{"formula": "Cs3Fe2S4", "sg": "Pnma", "xc": "r²SCAN+rVV10", "dNN(Fe–S) [angstrom]": 2.27, "dNN(Cs–S) [angstrom]": 3.38}
{"formula": "C9H17Cl4N3O5Pt", "sg": "P-1, #2", "xc": "r²SCAN+rVV10", "dNN(H–O) [angstrom]": 0.97, "dNN(N–H) [angstrom]": 1.02, "dNN(H–C) [angstrom]": 1.08, "dNN(N–O) [angstrom]": 1.22, "dNN(N–C) [angstrom]": 1.29, "first-neighbor distance r(C–C) [angstrom]": 1.38}
{"formula": "LiSmSn", "sg": "P63mc, #186", "xc": "r2SCAN meta-GGA", "dNN(Li–Sn) [angstrom]": 2.73, "dNN(Li–Sm) [angstrom]": 3.16}
{"formula": "MgMnIr4Ga2", "sg": "P4/mmm, #123", "xc": "r2SCAN meta-GGA", "dNN(Ir–Ga) [angstrom]": 2.61, "dNN(Mn–Ir) [angstrom]": 2.61, "dNN(Mg–Ir) [angstrom]": 2.64}
{"formula": "MgNiF5", "sg": "P21/c, #14", "xc": "r²SCAN+U", "dNN(Ni–F) [angstrom]": 1.76, "dNN(Mg–F) [angstrom]": 1.95}
{"formula": "Y4CuSn8", "sg": "Pmm2, #25", "xc": "r2SCAN meta-GGA", "dNN(Cu–Sn) [angstrom]": 2.47, "first-neighbor distance r(Sn–Sn) [angstrom]": 2.89, "dNN(Y–Sn) [angstrom]": 3.13}
{"formula": "YAuZn2", "sg": "Cmcm, #63", "xc": "r2SCAN meta-GGA", "first-neighbor distance r(Zn–Zn) [angstrom]": 2.55, "dNN(Au–Zn) [angstrom]": 2.70, "dNN(Y–Au) [angstrom]": 2.94}
{"formula": "Ca2NbWO6", "sg": "P21/c, #14", "xc": "r²SCAN+U", "dNN(Nb–O) [angstrom]": 1.99, "dNN(W–O) [angstrom]": 2.10, "dNN(Ca–O) [angstrom]": 2.33}
{"formula": "V3Ni2Rh3", "sg": "Pmmm, #47", "xc": "r2SCAN meta-GGA", "dNN(Ni–Rh) [angstrom]": 2.58, "dNN(V–Rh) [angstrom]": 2.58, "first-neighbor distance r(V–V) [angstrom]": 2.60}
{"formula": "SrMg3Ir2", "sg": "P6/mmm, #191", "xc": "r2SCAN meta-GGA", "dNN(Mg–Ir) [angstrom]": 2.67, "dNN(Sr–Ir) [angstrom]": 2.96}
{"formula": "Ba2Cu2Ga", "sg": "Immm, #71", "xc": "r2SCAN meta-GGA", "first-neighbor distance r(Cu–Cu) [angstrom]": 2.41, "dNN(Cu–Ga) [angstrom]": 2.51, "dNN(Ba–Cu) [angstrom]": 3.43}
{"formula": "WNi9Sn2", "sg": "P4/mmm, #123", "xc": "r2SCAN meta-GGA", "first-neighbor distance r(Ni–Ni) [angstrom]": 2.50, "dNN(W–Ni) [angstrom]": 2.50, "dNN(Ni–Sn) [angstrom]": 2.59}
{"formula": "LaCuTe2", "sg": "P2/m, #10", "xc": "r²SCAN+rVV10", "dNN(Cu–Te) [angstrom]": 2.62, "dNN(La–Te) [angstrom]": 3.21}
{"formula": "Ti3V2Mo3", "sg": "Immm", "xc": "r2SCAN meta-GGA", "dNN(V–Mo) [angstrom]": 2.43, "dNN(Ti–Mo) [angstrom]": 2.63}
{"formula": "Y3CoAl3", "sg": "C2/m, #12", "xc": "r2SCAN meta-GGA", "dNN(Co–Al) [angstrom]": 2.43, "first-neighbor distance r(Al–Al) [angstrom]": 2.71, "dNN(Y–Co) [angstrom]": 2.86, "dNN(Y–Al) [angstrom]": 3.06}
{"formula": "Fe12N5", "sg": "P-31m, #162", "xc": "r2SCAN meta-GGA", "dNN(Fe–N) [angstrom]": 1.92}